crystal & symmetry & theory & result \\
\hline
Zr$_2$Pd$_2$InBi & I$\bar{4}$2d & r2SCAN & zirconium phonon band centre 159 cm-1; palladium phonon band centre 145 cm-1; indium phonon band centre 133 cm-1; bismuth phonon band centre 103 cm-1 \\
TlV$_5$S$_8$ & Cm & r2SCAN & thallium phonon band centre 36 cm-1; vanadium phonon band centre 213 cm-1; sulfur phonon band centre 262 cm-1 \\
wurtz-stannite Ag$_2$CdSiS$_4$ & - & r2SCAN & silver phonon band centre 68 cm-1; cadmium phonon band centre 92 cm-1; silicon phonon band centre 382 cm-1; sulfur phonon band centre 259 cm-1 \\
Cu$_2$CdSiTeSe$_3$ & Cm & r2SCAN & copper phonon band centre 115 cm-1; cadmium phonon band centre 94 cm-1; silicon phonon band centre 336 cm-1; tellurium phonon band centre 121 cm-1; selenium phonon band centre 155 cm-1 \\
CoPtO$_2$ delafossite & - & r²SCAN+U & mean phonon frequency 430 cm-1; T$_D$ derived from the average phonon frequency 824 K; widest phononic band gap 72 cm-1; zero-point vibrational energy 79.9 meV/atom; heat capacity per unit mass at constant volume and 298 K 0.240 J/(g K) \\
Ta3S2 & Aem2 & r2SCAN & tantalum phonon band centre 148 cm-1; sulfur phonon band centre 314 cm-1 \\
ordered Mg$_{0.5}$Zn$_{0.5}$S & P$\bar{4}$m2 & r2SCAN & magnesium phonon band centre 269 cm-1; zinc phonon band centre 144 cm-1; sulfur phonon band centre 256 cm-1 \\
Cu2HgSnSe3S & Cm & r2SCAN & mean phonon frequency 140 cm-1; T$_D$ derived from the average phonon frequency 268 K; widest phononic band gap 29 cm-1; zero-point vibrational energy 26.0 meV/atom; heat capacity per unit mass at constant volume and 298 K 0.266 J/(g K) \\
ordered BaTe$_{0.5}$S$_{0.5}$ & P6$_3$/mmc & r²SCAN+rVV10 & barium phonon band centre 84 cm-1; tellurium phonon band centre 85 cm-1; sulfur phonon band centre 165 cm-1 \\
CaMoO4 & I41/amd & r2SCAN & calcium phonon band centre 203 cm-1; molybdenum phonon band centre 298 cm-1; oxygen phonon band centre 424 cm-1 \\
Y2MoO6 & C2/c & r2SCAN & yttrium phonon band centre 182 cm-1; molybdenum phonon band centre 285 cm-1; oxygen phonon band centre 436 cm-1 \\
CuCoGaO$_4$ & Imma & r²SCAN+U & copper phonon band centre 261 cm-1; cobalt phonon band centre 219 cm-1; gallium phonon band centre 235 cm-1; oxygen phonon band centre 459 cm-1 \\
Na$_4$Ga$_3$Ge$_3$O$_{12}$(BH$_4$) & P$\bar{4}$3n & r2SCAN & sodium phonon band centre 188 cm-1; gallium phonon band centre 254 cm-1; germanium phonon band centre 303 cm-1; hydrogen phonon band centre 1274 cm-1; boron phonon band centre 565 cm-1; oxygen phonon band centre 473 cm-1 \\
1T-PtSe2 & P-3m1 & r²SCAN+rVV10 & mean phonon frequency 166 cm-1; T$_D$ derived from the average phonon frequency 319 K; widest phononic band gap 0 cm-1; zero-point vibrational energy 30.9 meV/atom; heat capacity per unit mass at constant volume and 298 K 0.200 J/(g K) \\
AgCu$_2$AsTe$_4$ & I$\bar{4}$2m & r²SCAN+rVV10 & mean phonon frequency 119 cm-1; T$_D$ derived from the average phonon frequency 227 K; widest phononic band gap 0 cm-1; zero-point vibrational energy 22.0 meV/atom; heat capacity per unit mass at constant volume and 298 K 0.235 J/(g K) \\
double perovskite Ba$_2$MgWO$_6$ & - & r2SCAN & barium phonon band centre 113 cm-1; magnesium phonon band centre 299 cm-1; tungsten phonon band centre 197 cm-1; oxygen phonon band centre 417 cm-1 \\